Computed values

With hybrid DFT (HSE06), we obtain for C on N's site next to a vacancy of N in beta-Si3N4 (P63/m) (charge -1, spin 1/2, on the N site with 3 Si at a mean 1.73 Å and the N site with 3 Si at a mean 1.74 Å, about Cs symmetry, nucleus: N with 3 Si at 1.72 to 1.77 Å, 1.77 Å from the atom with the most spin) a net p spin on the atom (in its PAW sphere) of 0.048 electrons. Calculations on Fe on Ga's site in wurtzite GaN (P63mc) (charge 0, spin 5/2, about C3v symmetry, nucleus: N with 3 Ga at 1.94 to 1.95 Å and 1 Fe at 1.96 Å, 1.96 Å from the atom with the most spin, mean of 3 alike) with hybrid DFT (HSE06) yield a net p spin on the atom (in its PAW sphere) of 0.100 electrons.